Computed values

fcc Co(001), 3.5 Å thin film
functional: GGA-PBEsol
work function Φ: 4.76 eV
experiment: Co (fcc, Fm-3m): work function 5 eV

Hf2 S6 Sn1 (space group #12)
functional: PBE+D3(BJ)
mean interlayer distance: 5.806 Å

ordered Ge1.5Si1.5N4 (space group #6)
functional: DFT-LDA
length of lattice vector a: 7.770 Å
length of lattice vector b: 2.978 Å
c: 7.802 Å

CoNi (space group P-6m2), (11-20) surface, 6.1 Å film
functional: GGA-PBEsol
work function Φ: 4.57 eV

TaP (space group I41md), (110) surface, 7.0 Å film
functional: GGA-PBE
work function Φ: 4.11 eV

TiB (space group Pnma), (001) surface, 6.7 Å film
functional: rev-vdW-DF2
DOS within ~0.2 eV of E_F: 0.785 states/eV per atom

Pt2CdGa3 (space group Pn-3m)
functional: GGA-PBEsol
volumetric mass density: 10.72 g/cc
average nearest-neighbor distance: 2.616 Å
length of lattice vector a: 6.041 Å
mean bond length at the Cd site for 4-fold coordination: 2.616 Å
mean bond length at the Ga site for 4-fold coordination: 2.616 Å

ordered In0.5Ga0.25Al0.25P (space group #82)
functional: PBE0@PBE
calculated largest spacing between adjacent energy levels near the Fermi level: 2.914 eV
calculated HOMO-LUMO gap: 2.914 eV
experiment: In0.5Ga0.25Al0.25P (alloy, F-43m): band gap 2.25 eV (disordered alloy, at direct-indirect crossover composition)